With BEEF-vdW on rev-vdW-DF2 geometries, we obtain for an ordered monolayer of the phosphonic acid C10H6F17O3P (R-PO(OH)2 → RPO3H* + ½ H2, R = 1H,1H,2H,2H-perfluorodecyl) on bare Cu(110) substrate (remark: not checked against measurements; a thicker slab binds a little more weakly; a small difference, which magnifies errors) a ΔE per added molecule (2.79 → 3.19 molecules/nm², ΔE < 0 favorable) of -2.8 eV and a ΔE per added molecule (3.19 → 3.72 molecules/nm², ΔE < 0 favorable) of -3.0 eV.
Calculations on an ordered monolayer of the amine C12H27N (R-NH2 → RNH2*, R = dodecyl) on bare AlN(10-10) with optB88-vdW on rev-vdW-DF2 geometries (remark: not checked against measurements; a small difference, which magnifies errors; at one density or more, protons moved, so the layer isn't quite the equation's product) yield a ΔE per added molecule (2.59 → 3.24 molecules/nm², ΔE < 0 favorable) of -3.8 eV and a ΔE per added molecule (3.24 → 4.32 molecules/nm², ΔE < 0 favorable) of -3.5 eV.
With BEEF-vdW on rev-vdW-DF2 geometries, we obtain for an ordered monolayer of the amine C4H11N (R-NH2 → RNH2*, R = butyl) on adsorbate-free Cu2O(111) (remark: not checked against measurements; a non-stoichiometric surface may be more stable; a small difference, which magnifies errors; at one density or more, not every molecule is bonded to the surface; at one density or more, includes a rearrangement of the surface) a ΔE per added molecule (3.23 → 4.84 molecules/nm², ΔE < 0 favorable) of -0.4 eV.
Calculations on an ordered monolayer of the thiol C6H6S (R-SH → RS* + H*, R = phenyl, H* on a surface anion) on adsorbate-free rutile-type GeO2(110) with BEEF-vdW on rev-vdW-DF2 geometries (remark: not checked against measurements; sensitive to the slab's thickness; a small difference, which magnifies errors) yield a ΔE per added molecule (2.80 → 3.74 molecules/nm², ΔE < 0 favorable) of 0.6 eV.
Calculations on an ordered monolayer of the sulfonic acid C12H26O3S (R-SO3H → RSO3* + ½ H2, R = dodecyl) on bare Ir(111) substrate with r²SCAN+rVV10 on rev-vdW-DF2 geometries (remark: not checked against measurements; a thicker slab probably binds a little more strongly; a small difference, which magnifies errors) yield a ΔE per added molecule (3.93 → 4.49 molecules/nm², ΔE < 0 favorable) of -2.2 eV and a ΔE per added molecule (4.49 → 5.24 molecules/nm², ΔE < 0 favorable) of -1.2 eV.
With r²SCAN+rVV10 on rev-vdW-DF2 geometries, we obtain for an ordered monolayer of the thiol C11H25NS (R-SH → RS* + ½ H2, R = 11-aminoundecyl) on bare Rh(111) substrate (remark: not checked against measurements; a small difference, which magnifies errors) a ΔE per added molecule (4.02 → 4.60 molecules/nm², ΔE < 0 favorable) of -2.6 eV and a ΔE per added molecule (4.60 → 5.36 molecules/nm², ΔE < 0 favorable) of -1.9 eV.
With optB88-vdW on rev-vdW-DF2 geometries, we obtain for an ordered monolayer of the carboxylic acid C12H25NO2 (R-COOH → RCOO* + H*, R = 11-aminoundecyl, H* on a surface anion) on pristine m-HfO2(-111) (remark: not checked against measurements; a small difference, which magnifies errors) a ΔE per added molecule (2.29 → 4.58 molecules/nm², ΔE < 0 favorable) of -3.2 eV.
Calculations on an ordered monolayer of the silanetriol C6H3F5O3Si (O-H* + R-Si(OH)3 → O-Si(OH)2R* + H2O, R = pentafluorophenyl) on hydroxylated α-Al2O3(0001) surface with 15.3 bridging OH groups per nm² with BEEF-vdW on rev-vdW-DF2 geometries (remark: not checked against measurements; the silanes aren't cross-linked; a small difference, which magnifies errors) yield a ΔE per added molecule (2.56 → 3.41 molecules/nm², ΔE < 0 favorable) of 1.0 eV.
Calculations on an ordered monolayer of the thiol C11H24OS (R-SH → RS* + H*, R = 11-hydroxyundecyl, H* on a surface anion) on bare rutile SnO2(110) with optB88-vdW on rev-vdW-DF2 geometries (remark: not checked against measurements; sensitive to the slab's thickness; a small difference, which magnifies errors) yield a ΔE per added molecule (2.33 → 3.11 molecules/nm², ΔE < 0 favorable) of -3.1 eV and a ΔE per added molecule (3.11 → 4.66 molecules/nm², ΔE < 0 favorable) of -1.4 eV.
With r²SCAN+rVV10 on rev-vdW-DF2 geometries, we obtain for an ordered monolayer of the thiol C6H6S (R-SH → RS* + ½ H2, R = phenyl) on bare CoSi2(111), ending in a Si-Co-Si trilayer (remark: not checked against measurements; a small difference, which magnifies errors) a ΔE per added molecule (3.28 → 4.10 molecules/nm², ΔE < 0 favorable) of -1.2 eV.
With r²SCAN+rVV10 on rev-vdW-DF2 geometries, we obtain for an ordered monolayer of the alkene C14H28 (Ge-H* + R-CH=CH2 → Ge-CH2CH2R*, R = dodecyl) on H-terminated Ge(111) (one H per surface Ge atom) (remark: not checked against measurements; a small difference, which magnifies errors) a ΔE per added molecule (3.61 → 4.81 molecules/nm², ΔE < 0 favorable) of -2.6 eV.
Calculations on an ordered monolayer of the thiol C10H5F17S (R-SH → RS* + H*, R = 1H,1H,2H,2H-perfluorodecyl, H* on a surface anion) on adsorbate-free GaN(10-10) with r²SCAN+rVV10 on rev-vdW-DF2 geometries (remark: not checked against measurements; a small difference, which magnifies errors) yield a ΔE per added molecule (2.03 → 2.43 molecules/nm², ΔE < 0 favorable) of -3.2 eV and a ΔE per added molecule (2.43 → 3.04 molecules/nm², ΔE < 0 favorable) of -3.6 eV.
With BEEF-vdW on rev-vdW-DF2 geometries, we obtain for an ordered monolayer of the carboxylic acid C5H10O2 (R-COOH → RCOO* + H*, R = butyl, H* on a surface anion) on adsorbate-free RuO2(110) (remark: not checked against measurements; r2SCAN+rVV10's magnetism here may be an artefact; a small difference, which magnifies errors; at one density or more, without spin, though the layer may be magnetic) a ΔE per added molecule (2.55 → 3.40 molecules/nm², ΔE < 0 favorable) of -0.8 eV.
Calculations on an ordered monolayer of C6H6O (R-OH → RO* + ½ H2, R = phenyl) on bare Al(111) substrate with rev-vdW-DF2 (remark: not checked against measurements; a thicker slab binds a little more weakly; a small difference, which magnifies errors) yield a ΔE per added molecule (3.63 → 4.15 molecules/nm², ΔE < 0 favorable) of -1.5 eV and a ΔE per added molecule (4.15 → 4.84 molecules/nm², ΔE < 0 favorable) of -1.8 eV.
Calculations on an ordered monolayer of the amine C4H11N (R-NH2 → RNH2*, R = butyl) on bare Ni(111) substrate with rev-vdW-DF2 (remark: not checked against measurements; a small difference, which magnifies errors) yield a ΔE per added molecule (3.85 → 4.81 molecules/nm², ΔE < 0 favorable) of -1.0 eV and a ΔE per added molecule (4.81 → 5.50 molecules/nm², ΔE < 0 favorable) of -0.3 eV.
With r²SCAN+rVV10 on rev-vdW-DF2 geometries, we obtain for an ordered monolayer of the amine C4H11N (R-NH2 → RNH2*, R = butyl) on adsorbate-free ZrN(100) (remark: not checked against measurements; a small difference, which magnifies errors) a ΔE per added molecule (3.18 → 3.82 molecules/nm², ΔE < 0 favorable) of -0.8 eV and a ΔE per added molecule (3.82 → 4.77 molecules/nm², ΔE < 0 favorable) of -1.0 eV.
With rev-vdW-DF2, we obtain for an ordered monolayer of the carboxylic acid C9H18O2 (R-COOH → RCOO* + H*, R = octyl, H* on a surface anion) on adsorbate-free rutile-type TiO2(110) (remark: not checked against measurements; sensitive to the slab's thickness; a small difference, which magnifies errors; at one density or more, not every molecule is bonded to the surface; at one density or more, protons moved, so the layer isn't quite the equation's product) a ΔE per added molecule (3.49 → 5.23 molecules/nm², ΔE < 0 favorable) of -1.4 eV.
With r²SCAN+rVV10 on rev-vdW-DF2 geometries, we obtain for an ordered monolayer of the sulfonic acid C18H38O3S (R-SO3H → RSO3* + ½ H2, R = octadecyl) on bare Ta(110) substrate (remark: not checked against measurements; a small difference, which magnifies errors) a ΔE per added molecule (3.72 → 4.35 molecules/nm², ΔE < 0 favorable) of -3.7 eV and a ΔE per added molecule (4.35 → 5.21 molecules/nm², ΔE < 0 favorable) of -4.2 eV.
With BEEF-vdW on rev-vdW-DF2 geometries, we obtain for an ordered monolayer of the phosphonic acid C6H7O3P (R-PO(OH)2 → RPO3* + H2, R = phenyl) on adsorbate-free RuAl(110) (remark: not checked against measurements; r2SCAN+rVV10's magnetism here may be an artefact; a small difference, which magnifies errors; at one density or more, the molecules pull a cation off the surface, and may etch it) a ΔE per added molecule (3.19 → 3.99 molecules/nm², ΔE < 0 favorable) of 0.4 eV.
With r²SCAN+rVV10 on rev-vdW-DF2 geometries, we obtain for an ordered monolayer of the alkyne C12H5F17 (R-C≡CH → RCC* + ½ H2, R = 1H,1H,2H,2H-perfluorodecyl) on bare Pt(111) substrate (remark: not checked against measurements; a small difference, which magnifies errors) a ΔE per added molecule (2.50 → 3.00 molecules/nm², ΔE < 0 favorable) of -2.9 eV and a ΔE per added molecule (3.00 → 3.75 molecules/nm², ΔE < 0 favorable) of -0.4 eV.
With rev-vdW-DF2, we obtain for an ordered monolayer of the amine C10H6F17N (R-NH2 → RNH2*, R = 1H,1H,2H,2H-perfluorodecyl) on bare wurtzite ZnO(10-10) (remark: not checked against measurements; a small difference, which magnifies errors) a ΔE per added molecule (1.99 → 2.39 molecules/nm², ΔE < 0 favorable) of -2.1 eV and a ΔE per added molecule (2.39 → 2.98 molecules/nm², ΔE < 0 favorable) of -2.0 eV.
With r²SCAN+rVV10 on rev-vdW-DF2 geometries, we obtain for an ordered monolayer of the thiol C8H18S (R-SH → RS* + ½ H2, R = octyl) on bare Re(0001) substrate (remark: not checked against measurements; a small difference, which magnifies errors) a ΔE per added molecule (3.81 → 4.36 molecules/nm², ΔE < 0 favorable) of -2.1 eV and a ΔE per added molecule (4.36 → 5.08 molecules/nm², ΔE < 0 favorable) of -1.6 eV.
Calculations on an ordered monolayer of the phosphonic acid C11H23O3P (R-PO(OH)2 → RPO3H* + ½ H2, R = undec-10-enyl) on bare W(110) substrate with optB88-vdW on rev-vdW-DF2 geometries (remark: not checked against measurements; a small difference, which magnifies errors) yield a ΔE per added molecule (3.54 → 4.04 molecules/nm², ΔE < 0 favorable) of -4.1 eV and a ΔE per added molecule (4.04 → 4.72 molecules/nm², ΔE < 0 favorable) of -5.2 eV.
With rev-vdW-DF2, we obtain for an ordered monolayer of the amine C6H7N (R-NH2 → RNH2*, R = phenyl) on uncoated θ-TaN(0001) whose outermost layer is Ta (remark: not checked against measurements; the uncoated surface has a lower, rebuilt form; a small difference, which magnifies errors; at one density or more, a ring has leant over, and binds through its carbons) a ΔE per added molecule (3.36 → 3.84 molecules/nm², ΔE < 0 favorable) of 2.4 eV and a ΔE per added molecule (3.84 → 4.48 molecules/nm², ΔE < 0 favorable) of -1.7 eV.